First-principles data

With MACE-MPA-0 (machine-learned potential), we obtain for NaCa2Sb3O10 (space group P4/mmm) (remark: doubtful: the cell is unstable against strain in DFT) a single-crystal elastic constant C11 of 220.8 GPa, a single-crystal elastic constant C12 of 6.74 GPa, a single-crystal elastic constant C13 of 39.54 GPa, a single-crystal elastic constant C33 of 100.3 GPa and a single-crystal elastic constant C44 of -241.1 GPa.
With DFT (PBE), we obtain for NaMn7O7F (space group P3m1) (+1.6% uniaxial deformation along [0001]) (remark: not the ground state) a mean transverse strain ε_trans of -0.547 %.
Calculations on δ-H3AlO3 (ε_biax = +2% in the (001) plane) with DFT-LDA (remark: doubtful) yield a hole effective mass mh* harmonically averaged over directions of 4.088 m_0.
With DFT (PBE), we obtain for GeSi2O6 (space group C222) (at 3 GPa) a volume of 14.7 Å³ per atom.